Simulation summary

Task: estimate the r2SCAN on HSE06 geometries result for a Hf–vacancy defect pair (Hf_Al–V_Al) in wurtzite AlN (space group No. 186) (charge 0, spin 1, about Cs symmetry, nucleus: N with 4 Al at 1.89 to 1.90 Å, 2.9 Å from the atom with the most spin, mean of 2 alike).
Answer: quadrupolar coupling constant C_Q for nitrogen-14 0.05 MHz and N↑ − N↓ in the atom's Voronoi cell 0.042 electrons